DFT-r2SCAN predicts that trigonal HfNb3Al2C2 (P3m1, no. 156) has an interband ε2 (3 eV) of 17 and an interband ε2 (5 eV) of 11.